When Se substituting for P in Sc6P2Te3S in P-1 (1 in 6) is calculated with PBEsol, the density of states within about 0.4 eV of the Fermi level is 0.452 states/eV per atom. We ran MVS on a Cr atom occupying a W lattice site (Cr_W) in W2B (ditungsten boride) in I4/mcm (1 in 16) and found that its density of states within about 0.4 eV of the Fermi level is 0.503 states/eV per atom. When Ag7Pt in Fm-3m is calculated with r2SCAN+SOC, the density of states within about 0.4 eV of the Fermi level is 0.234 states/eV per atom. When a Mn atom occupying an Ir lattice site (Mn_Ir) (site 1 of 2) in Al16Ir7Ti6 in Fm-3m (1 in 7) is calculated with mBEEF, the density of states within about 0.4 eV of the Fermi level is 0.508 states/eV per atom, the spin polarisation near the Fermi level is -16.44 %, the net spin moment of the cell is 3.555 μB and the largest spin moment on one atom is 2.631 μB. We ran r2SCAN+rVV10 on a neutral missing Au atom (Va_Au) (next to 4 Ag and 8 Au) in AgAu6V in P4/mmm (32-atom cell) and found that its density of states within about 0.4 eV of the Fermi level is 0.520 states/eV per atom, its net spin moment of the cell is 0.000 μB and its largest spin moment on one atom is 2.684 μB. When a neutral Ag antisite on the Cl site (Ag_Cl) (5-fold site) in AgCsCl3 in I4/mmm (40-atom cell) is calculated with PBEsol, the density of states within about 0.4 eV of the Fermi level is 0.235 states/eV per atom. We ran r²SCAN on a neutral Sc antisite on the Rh site (Sc_Rh) in AuRh2Sc5 in Fmmm (32-atom cell) and found that its density of states within about 0.4 eV of the Fermi level is 0.983 states/eV per atom. We ran HSE06 on a neutral Ti antisite on the Nb site (Ti_Nb) in TiNb2Ba3O9 in P-3m1 (30-atom cell) and found that its density of states within about 0.4 eV of the Fermi level is 0.209 states/eV per atom. We ran PBEsol+SOC on a neutral missing Ca atom (v_Ca) (next to 6 Ca and 6 Sr) in LaCa4Sr2 in P3m1 (28-atom cell) and found that its density of states within about 0.4 eV of the Fermi level is 1.424 states/eV per atom. When a neutral missing Mg atom (v_Mg) in CuMgCa in P31m (27-atom cell) is calculated with PBEsol, the density of states within about 0.4 eV of the Fermi level is 0.593 states/eV per atom. We ran PBEsol on La2MgSr8Ba in Imm2 and found that its density of states within about 0.4 eV of the Fermi level is 1.573 states/eV per atom and its energy of mixing from BaSr4La and Sr4MgLa in the Amm2 structure is 6.880 meV/atom. When In3ZnPd4Ba2 in C222 is calculated with PBEsol, the density of states within about 0.4 eV of the Fermi level is 0.521 states/eV per atom.